{"formula": "C₂₂H₁₄N₂O₂S", "sg": "C2/c", "case": "ε_biax = +1.6% in the (100) plane", "xc": "SCC-DFTB+LJ (tight binding)", "remark": "doubtful", "average electron effective mass [m_0]": 9.32}
{"formula": "Sn3SiO8", "sg": "I-42m", "xc": "vdW-DF2", "average electron effective mass [m_0]": 0.11}
{"formula": "Ga₂MgTe₄", "sg": "Ama2", "xc": "PBEsol", "remark": "doubtful: the gap is so narrow that the bands may be inverted", "average electron effective mass [m_0]": 0.10}
{"formula": "Swarts reagent", "sg": "P6₃/mmc", "xc": "LDA", "average electron effective mass [m_0]": 4.82}